Calculated properties

Formula & Case & Theory & Remark & Equilibrium length of the product's newly created Sn-O bond [Å] \\
\hline
amorphous InGaZnO4 with 6.9 × 10¹⁴ OH groups/cm² & reaction O-H* + SnMe(NMe2)3 → O-SnMe(NMe2)2* + HNMe2 (first ligand exchange), calculated in a cell of 1.16 square nanometers & r2SCAN+rVV10 & one patch of a glass that a learned potential made & 2.05 \\